{"compound": "Bi4Ti3O12", "space_group": "I4/mmm", "method": "rev-vdW-DF2", "formation enthalpy [eV atom⁻¹]": -2.28}
{"compound": "Au2InPd7Sn2", "space_group": "Cm", "method": "r2SCAN", "average In-site bond length (12 nearest neighbors) [Å]": 2.905}
{"compound": "CuSnSb2", "space_group": "I-42d, tetragonal", "method": "r2SCAN", "bulk modulus K [GPa]": 54}
{"compound": "SrGeS2", "space_group": "P4/mmm", "method": "GAM", "lowest zone-center optical phonon frequency (negative if imaginary) [cm⁻¹]": -203.3}
{"compound": "CuNCO", "space_group": "P21/m, monoclinic", "system": "(001) biaxial strain, ε = -0.75%", "method": "rev-vdW-DF2", "remark": "doubtful: it relaxed to a cell whose proportions differ from the given one's by over 8%", "computed min. direct gap [eV]": 2.837}
{"compound": "SnCdZnSe3", "space_group": "Imm2, orthorhombic", "method": "M06-SX", "computed min. direct gap [eV]": 1.446}
{"compound": "Hf5CrCo4", "space_group": "P4/mmm, tetragonal", "method": "r2SCAN", "volume per atom [Å3/atom]": 16.2}
{"compound": "RbKAgP", "space_group": "P21/m", "method": "r2SCAN", "computed bandgap energy [eV]": 1.45}
{"compound": "HgCu5", "space_group": "P4/mmm, tetragonal", "method": "PBEsol+D3(BJ)", "average DOS within approximately ±0.2 eV of the Fermi level [states/eV per atom]": 0.301}
{"compound": "C7H5Br2NO2", "space_group": "P-1", "method": "optB86b-vdW", "computed bandgap energy [eV]": 2.66}
{"compound": "V3Ru4Zn", "space_group": "R-3m, rhombohedral", "method": "r2SCAN", "volume per atom [Å3/atom]": 13.3}
{"compound": "monoclinic benzene (C6H6)", "system": "2 GPa", "method": "rVV10", "conduction-band effective mass [m0]": 1.15}
{"compound": "TiGe", "space_group": "Cmmm, orthorhombic", "system": "using the TiSi cell parameters", "method": "PBEsol", "remark": "doubtful", "⟨v_F⟩ [10⁵ m/s]": 4.397}
{"compound": "Pb2ZnSnTe4", "space_group": "P2/m, monoclinic", "method": "SevenNet-l3i5 (machine-learned potential)", "remark": "without LO-TO splitting", "highest optical phonon frequency at Γ [cm⁻¹]": 118}
{"compound": "Ti4AlN3", "space_group": "P63/mmc", "system": "+3% biaxial strain in the (10-10) plane", "method": "LDA+U", "elastic strain energy [meV atom⁻¹]": 25.59, "⟨σ_∥⟩ (tension positive) [GPa]": 11.97}
{"compound": "Mo3AlC2", "space_group": "P63/mmc, hexagonal", "method": "r2SCAN", "crystal density [g cm⁻³]": 7.548, "average nearest-neighbor distance [Å]": 2.227, "a-axis length [Å]": 3.051, "c-axis lattice parameter [Å]": 18.50, "average Al-site bond length (12 nearest neighbors) [Å]": 2.934}
{"compound": "TaMoN2", "space_group": "P-3m1, trigonal", "method": "LAK", "average DOS within approximately ±0.4 eV of the Fermi level [states/eV per atom]": 0.360}
{"compound": "Ru4PdGa5", "space_group": "P4/mmm", "method": "PBEsol", "bulk modulus K [GPa]": 211}
{"compound": "CO2", "space_group": "P42/mnm, tetragonal", "system": "initialized in the P41212 phase", "method": "LDA", "remark": "doubtful: it includes the strain energy of another functional's geometry", "ΔE relative to Pa-3 [meV atom⁻¹]": 6.93}
{"compound": "CdI2-type NiO2", "system": "ε_[0001] = +1.5%, uniaxial", "method": "DD-r2SCANH", "computed min. direct gap [eV]": 2.611}
{"compound": "LiMgAg2Au3", "space_group": "C2", "method": "MACE-MPA-0 (machine-learned potential)", "remark": "without LO-TO splitting", "highest optical phonon frequency at Γ [cm⁻¹]": 263}
{"compound": "ScTiPbN", "space_group": "P-6m2, hexagonal", "method": "MACE-MPA-0 (machine-learned potential)", "transverse sound velocity v_t of the polycrystalline aggregate [km/s]": 2.690, "θ_D from elastic constants [K]": 348.3}
{"compound": "LaCu", "space_group": "P63/mmc, hexagonal", "method": "WC", "volume per atom [Å3/atom]": 23.8}
{"compound": "Ti3Co2Ni", "space_group": "C2/c, monoclinic", "system": "ε_[001] = -1.5%, uniaxial", "method": "MACE-MPA-0 (machine-learned potential)", "volume per atom [Å3/atom]": 13.5}